crystal	system	theory	remark	avg. bond length (stretching bonds) [Å]
α-cristobalite SiO2(101) with 2.4 OSiMe3 and 2.4 OH per nm²	band of the O-H stretch of weakly hydrogen-bonded OH bonded to Si (one mode per cell), 1.6 nm² cell	rev-vdW-DF2	one of several forms of this termination	0.973